Formula & Symmetry & System & Functional & Remark & Result \\
\hline
Sr4Cu3Pd & Pm & - & LDA & - & density of states within about 0.4 eV of the Fermi energy 0.508 states/eV per atom \\
YScCu & P4/nmm & point defect V$_{Cu}^{×}$, 24-atom supercell & r²SCAN & - & mean outward displacement of first-shell atoms from the defect site -0.020 Å; max. displacement of host atoms 0.118 Å \\
AgAlS2 & Pna21 & (100) surface, 13.2 Å film & r2SCAN+D4 & - & EA 3.93 eV \\
chalcopyrite silver aluminum diselenide & - & point defect Na$_{Al}$, Na doping level: 25% & HSE & - & calculated energy gap between occupied and unoccupied states 0.000 eV \\
VPt$_3$ & P6$_3$/mmc & point defect Cu$_{Pt}$, sublattice concentration 1/18 & r²SCAN & - & density of states within about 0.4 eV of the Fermi energy 0.817 states/eV per atom; spin polarisation near the Fermi level 45.20 %; net magnetic moment of the simulation cell (spin only) 7.226 Bohr magnetons; maximum local spin moment 1.413 Bohr magnetons \\
Ti$_4$Co$_3$IrGe$_4$ & Pm & - & PET-OMat-S (machine-learned potential) & - & bulk modulus B 162 GPa \\
TaSnPt$_2$Se$_8$ & Pm & freestanding sheet, 2-layer & r²SCAN & - & work function 5.07 eV \\
ScPd$_4$Au$_3$ & I4/mmm & (100) slab, d$_{slab}$ = 4.1 Å & HISS & doubtful: it includes the strain energy of another functional's geometry & specific surface energy 1.38 J m⁻² \\